## NiAl6 (space group R-3m), (11-20) surface, 4.2 Å film
r2SCAN meta-GGA results
remark: doubtful: it includes the strain energy of another functional's geometry
surface energy γ: 1.30 J/m2

## Al4Te2SeS, freestanding sheet
DFT (PBEsol) results
EA: 3.94 eV